Computed values

formula; case; method; remark; E(adsorbed products) − E(separated reactants) [eV]
OH-terminated monoclinic HfO2(-111) (2.3 terminal and 2.3 bridging OH nm⁻²); reaction Mo(CO)6 → MoC6O6* (in which the surface's O-H bond parts), 1.31 nm² surface unit cell; ωB97M-V//r²SCAN+rVV10; not checked against measurements; -0.97